Computed values

Formula & Symmetry & Theory & Remark & Result \\
\hline
LiTlHfF6 & P312 & PET-OMat-S (machine-learned potential) & - & bulk modulus 25 GPa \\
TiAgCuSn & F-43m & HSE06 & doubtful: it includes the strain energy of another functional's geometry & formation energy 0.08 eV/atom \\